Nb2Mn3Au (P6_3/mmc) / PBEsol / lowest optical phonon at the zone centre (negative if imaginary): 60.74 cm⁻¹
ordered Mo0.5W0.5O3 (P4mm) / vdW-DF / lowest optical phonon at the zone centre (negative if imaginary): -154.9 cm⁻¹
LaCu3Al2 (P6/mmm) / vdW-DF-cx / lowest optical phonon at the zone centre (negative if imaginary): -45.51 cm⁻¹
K2AgCuTe2 (P-6m2) / AM05 / lowest optical phonon at the zone centre (negative if imaginary): 38.15 cm⁻¹
Hf4ZnC3 (P6_3/mmc) / MACE-MPA-0 (machine-learned potential) / lowest optical phonon at the zone centre (negative if imaginary): 29.83 cm⁻¹
CsRb2Au3Sb2 (R-3m) / PBEsol / lowest optical phonon at the zone centre (negative if imaginary): 23.04 cm⁻¹ / onset of strong absorption (10 per μm): 1.624 eV / reflectance at 589 nm: 43.67 % / refractive index at 589 nm: 3.906 / extinction coefficient at 589 nm: 1.915 / refractive index at 193 nm: 1.236
Yb2PdAuSb2 (P-4m2) / PBEsol / lowest optical phonon at the zone centre (negative if imaginary): 63.38 cm⁻¹
HfTiNbGa (P4mm) / PBEsol / lowest optical phonon at the zone centre (negative if imaginary): 132.2 cm⁻¹
Rh2Co8Ni (C2/m) / PET-OMat-S (machine-learned potential) / lowest optical phonon at the zone centre (negative if imaginary): 124.8 cm⁻¹
ReCoIn (I4mm) / PBEsol / lowest optical phonon at the zone centre (negative if imaginary): 98.16 cm⁻¹
Cs3K3P2 (R-3m) / SG4 / lowest optical phonon at the zone centre (negative if imaginary): -64.31 cm⁻¹
SrCu2F6 (C2/m) / SevenNet-0 (machine-learned potential) / lowest optical phonon at the zone centre (negative if imaginary): 63.34 cm⁻¹
YUO4 (I41/amd) / SevenNet-0 (machine-learned potential) / lowest optical phonon at the zone centre (negative if imaginary): 109.9 cm⁻¹
Ga4Al3SbAs6 (R3m) / SevenNet-l3i5+D3(BJ) (machine-learned potential) / lowest optical phonon at the zone centre (negative if imaginary): 29.55 cm⁻¹
SrNbSe3 (Pm-3m) / HSE06 / lowest optical phonon at the zone centre (negative if imaginary): -44.35 cm⁻¹
Pu2Au2In (P4/mbm) / PBEsol (remark: not the ground state) / lowest optical phonon at the zone centre (negative if imaginary): 42.31 cm⁻¹